DFT results

Calculations on WAs2 (tungsten diarsenide) (No. 12) ((001) biaxial strain, ε = -0.5%) with HSE06 hybrid DFT yield a volume of 16.6 Å³ per atom.